a cubic CoSi(100)/α-Al(100) stack was studied in r2SCAN+rVV10, where its work of separation (WoS) equals 2.68 J/m2, its shortest nearest-neighbor distance across the interface equals 2.33 Å and its ΔΦ (film relative to the substrate) equals 0.254 eV.
Within r2SCAN+rVV10, I-42d ZnCN2(100) on R-3m RbSmO2(10-11) is found to have a work of separation (WoS) of 0.988 J/m2, a shortest nearest-neighbor distance across the interface of 1.90 Å and an interfacial dipole energy of 2.61 eV.
a cubic SiGe(110)/trigonal CaMg2Sb2(0001) stack was studied in r2SCAN+rVV10, where its work of separation (WoS) equals 0.982 J/m2, its shortest nearest-neighbor distance across the interface equals 2.52 Å and its interfacial dipole energy equals 1.51 eV.
Within r2SCAN+rVV10, a hexagonal YCu5(10-10)/rhombohedral CaPtF6(01-12) stack (remark: this method failed a lab check: work of separation) is found to have a work of separation (WoS) of 4.94 J/m2.
a face-centered cubic Ag(111)/orthorhombic ThS2(001) stack, coincidence cell 2 was studied in r2SCAN+rVV10 (remark: this method failed a lab check: work of separation), where its work of separation (WoS) equals 0.962 J/m2.
Within r2SCAN+rVV10, Fm-3m BaS(100) on P-3m1 Tm2O2S(0001) is found to have a work of separation (WoS) of 0.578 J/m2, a shortest nearest-neighbor distance across the interface of 2.79 Å and an interfacial dipole energy of -0.658 eV.
Within r2SCAN+rVV10, an orthorhombic CoB(110)/hexagonal PtSn(10-10) stack is found to have a work of separation (WoS) of 2.46 J/m2, a shortest nearest-neighbor distance across the interface of 2.12 Å and a ΔΦ (film relative to the substrate) of 0.788 eV.
a cubic TiN(100)/NaCl-type NdN(100) stack was studied in r2SCAN+rVV10 (remark: this method failed a lab check: work of separation), where its work of separation (WoS) equals 1.09 J/m2.
Within r2SCAN+rVV10, Pm-3m TiRu(111) on Pnma Sb2S3(100) (remark: this method failed a lab check: work of separation) is found to have a work of separation (WoS) of 2.94 J/m2.
Within r2SCAN+rVV10, a tetragonal BaWO4(001)/tetragonal Cu2WS4(001) stack is found to have a work of separation (WoS) of 0.377 J/m2, a shortest nearest-neighbor distance across the interface of 3.05 Å and an interfacial dipole energy of 0.280 eV.
Within r2SCAN+rVV10, a tetragonal AgInS2(101)/hexagonal MoSe2(0001) stack is found to have a work of separation (WoS) of 0.270 J/m2, a shortest nearest-neighbor distance across the interface of 3.09 Å and an interfacial dipole energy of 0.208 eV.
a rhombohedral Bi(0001)/hexagonal Cd(0001) stack was studied in r2SCAN+rVV10, where its work of separation (WoS) equals 0.579 J/m2, its shortest nearest-neighbor distance across the interface equals 3.07 Å and its ΔΦ (film relative to the substrate) equals 0.356 eV.